Computed values

N12 predicts that Ta8Ag (I4/mmm) has a density of states within about 0.4 eV of the Fermi level of 0.952 states/eV per atom. r2SCAN predicts that Co16Nb7W (P-43m) has a formation energy of 0.03 eV per atom.